HSE06-D3(BJ)//r2SCAN+rVV10 run on amorphous HfO2 with 6.7 OH per nm², MoCl5 adsorbed on a full inhibitor layer of ethanol (bound by EtOH + OH* → C2H5O* + H2O; 5.9 per nm²), 1.19 nm² cell (remark: not checked against measurements; its electronic state is in doubt; one patch of a glass that a learned potential made) finished: adsorption energy of the intact molecule, negative when bound = -0.77 eV
ωB97X-D3(BJ) run on gaseous AlH2(OSiMe3)⁻, doublet, anion of: dihydrido(trimethylsiloxo)aluminium finished: zero-point vibrational energy (ZPVE) = 3.472 eV
harmonic transition-state theory on optB88-vdW//rev-vdW-DF2 run on the reaction cyclo[C(CHCH)CCHCHCH]* + O* → cyclo[C(CCH)CCHCHCH]* + OH* on Ir(211) (remark: the same calculation in rev-vdW-DF2 missed its lab check on barriers) finished: log10 of the forward rate coefficient in s⁻¹ per surface site at 200 °C, for unit coverages of the reactants = -5.7, log10 of the forward rate coefficient in s⁻¹ per surface site at 300 °C, for unit coverages of the reactants = -2.3, log10 of the forward rate coefficient in s⁻¹ per surface site at 400 °C, for unit coverages of the reactants = 0.2, log10(k_rev/s⁻¹) at 300 °C, per site at unit coverages = -2.4
r2SCAN meta-GGA run on amorphous InGaZnO4 (cooled at 3 K/ps), In atom (neighbours O at 2.05, 2.09, 2.18, 2.24 and 2.25 Å; nearest metal In at 3.13 Å; 2.4 Å from the defect) at an O vacancy (charge +1; the missing O was bonded to 2 In and 1 Ga; nearest metals Ga at 1.7 Å, In at 1.9 Å, In at 2.4 Å, Zn at 3.2 Å and Zn at 3.3 Å) (remark: a learned potential made the glass; this form is never the stable one in HSE06) finished: spin-up minus spin-down s-electron count in the atomic PAW sphere = -0.001 electrons, n_p↑ − n_p↓ within the atomic PAW sphere = -0.001 electrons, d spin density integrated over the atom's PAW sphere = 0.001 electrons
rev-vdW-DF2 run on surface decomposition of Al(CH3)BrCl* to Al(CH3)Br* + Cl* on the Al termination of Al3Ti(110) finished: length of the breaking Al-Cl bond in the transition state = 3.32 Å, magnitude of the TS imaginary frequency with the slab atoms held fixed = 61 cm⁻¹, q_Bader(ads) at the TS = -1.29 e, E_ZPE(TS) − E_ZPE(IS) = -0.01 eV
r2SCAN+rVV10 run on a free-standing (010) film of 2 cation layers cut from non-polar orthorhombic (Pbcn) ZrO2, indexed on a 5.0 × 5.6 × 5.2 Å cell, bare (remark: not checked against measurements; the Pbcn crystal isn't quite a minimum; the film left that phase as it relaxed, and what it became depends on the search) finished: ⟨q_Bader⟩ of cations in cation layer 1 (surface layer = 1, average of both faces) = 2.60 e
r2SCAN-D4//PBE0-D3(BJ) run on gaseous IrCl4 (remark: a ground state's spin is unsure) finished: energy of the doublet relative to the quartet = 38.6 kJ/mol
r2SCAN meta-GGA run on a-In–Ga–Zn–O with cation ratio In:Ga:Zn = 1:3:6, Zn atom (bonded to 4 O; 3.69 Å from the defect) at an O vacancy holding one H (charge -1; as H on metal; the missing O was bonded to 1 In, 2 Ga and 1 Zn; nearest metals Ga at 1.7 Å, Ga at 1.7 Å, Zn at 1.9 Å, In at 2.6 Å and Ga at 3.2 Å) (remark: not checked against measurements; a learned potential made the glass; metals trap two of the electrons, and in HSE06 such forms are almost never as stable as charge +1; without the cell's charged background, about 0.2 eV higher per unit of positive charge; with the core hole its sign may differ) finished: initial-state zinc 1s core-electron binding energy minus its mean value in the film without defects = -0.01 eV, initial-state Zn 1s core-level shift (CLS) from the same atom's binding energy in the pristine structure = 0.01 eV
r2SCAN-D4//ωB97X-D3(BJ) run on gaseous Zr(CF3)Cl3, name: trichloro(trifluoromethyl)zirconium (remark: not checked against measurements) finished: vertical ionization energy = 10.65 eV, adiabatic ionisation energy to the rearranged cation = 9.38 eV, EA_v = 1.35 eV, AEA = 1.92 eV, VDE (anion) = 2.38 eV
LAK on r2SCAN geometries run on a-In–Ga–Zn–O with cation ratio In:Ga:Zn = 2:1:1, O atom (neighbours Ga at 2.08 Å (which has 4 O), In at 2.10 Å (5 O), In at 2.14 Å (5 O), In at 2.35 Å (6 O); 2.44 Å from the defect) at an O vacancy holding two H (charge +1; as two H on metals; the missing O was bonded to 1 In, 1 Ga and 1 Zn; nearest metals Zn at 1.7 Å, Ga at 2.0 Å, In at 2.3 Å, Ga at 2.8 Å and Zn at 3.6 Å) (remark: a learned potential made the glass; the structure isn't a minimum in HSE06; this form is never the stable one in HSE06) finished: contact hyperfine parameter for O-17 = -24.6 MHz, principal ¹⁷O hyperfine coupling constant of smallest magnitude = -13.3 MHz, intermediate-magnitude ¹⁷O A-tensor principal component = -13.6 MHz, principal ¹⁷O hyperfine coupling constant of largest magnitude = -46.9 MHz
GGA-PBEsol run on face-centered cubic Rh, In substitutional (remark: this method missed its lab check) finished: elastic dipole P, with P_ij = P δ_ij (positive for expansion of the host) = 9.7 eV
CCSD(T)//ωB97X-D3(BJ) run on gas-phase dissociative electron attachment e⁻ + Nb(NtBu)H → NbH⁻ + NtBu (remark: not checked against measurements; some of this molecule's thresholds have a large triples correction; a ground state's spin is unsure) finished: 0 K thermochemical limit for the reaction = 4.86 eV